Simulation summary

Formula & Symmetry & System & Method & Result \\
\hline
hexagonal Ni₃SrGe₂ (101̄0) & P6₃/mmc, hexagonal & thickness t = 3.5 Å & hybrid DFT (HSE06) & WF 4.38 eV \\
InGa7P5As3 & Cm & - & MS-B86bl & theoretical maximum bandgap in the neighbourhood of the Fermi energy 1.321 eV; theoretical energy gap between occupied and unoccupied states 1.321 eV \\
trigonal Cd₂RaSb₂ & P3̄m1, trigonal & - & DFT (r2SCAN) & theoretical lowest direct band-gap energy E_dir 0.199 eV \\
rhombohedral MgCa₄Te₅ (112̄0) & R3̄m, rhombohedral & thickness t = 6.6 Å & hybrid DFT (HSE06) & average nearest-neighbor distance 3.049 Å; distance between the top and bottom atomic planes of the slab 4.661 Å; separation of the closest pair of atoms 2.848 Å \\